First-principles data

We ran r2SCAN+D4 on Ga2ZrI6(11-26) surface [No. 148] and found that its surface energy σ is 0.16 J m⁻².
When CrTi7O8(SO4)8 [No. 1] is calculated with r²SCAN, the atomic volume is 13.0 Å³ per atom.
We ran DD-r2SCANH with spin-orbit coupling on ordered Hg0.25Zn0.75S [No. 31] and found that its calculated VBM–CBM gap is 2.79 eV.
We ran r2SCAN+rVV10 on ZrSn2F8 [P-1] and found that its atomic volume is 15.6 Å³ per atom.
We ran r²SCAN on the (201) surface of TiSn4O10 [P-421m] and found that its surface energy σ is 1.45 J m⁻².
When Zr3Ni5 [No. 63] is calculated with r²SCAN, the shear elastic modulus is 27 GPa and the E is 77 GPa.
When V5Mn4Os [No. 123] (nonmagnetic calculation) is calculated with r²SCAN, the atomic volume is 12.0 Å³ per atom.
When stannite Cu2ZnGeSe4 [No. 121] is calculated with r2SCAN+rVV10, the B0 is 72 GPa.